Q: What does r²SCAN+rVV10 shifted to the HSE06 gap give for monoclinic GaBiCl$_4$ in C2/c, no. 15?
A: The E$_{onset}$ (direct absorption, α = 1/μm) is 3.69 eV, the calculated optical absorption onset relative to E$_g$ is 0.19 eV, the E$_{onset}$ (direct absorption, α = 10/μm) is 3.94 eV, the α at 589 nm (direct transitions only) is 0.00 per μm and the maximum theoretical PV efficiency for a 0.5-micrometer-thick absorber (direct absorption only) is 0.6 %.